r²SCAN run on Co3NiPt5 (space group C2), (201) surface finished: electron work function = 5.2 eV
r2SCAN+rVV10 run on Cd3BeTe4 (cadmium beryllium telluride) (space group Pmn2_1), (230) slab finished: surface energy γ = 0.4 J m⁻²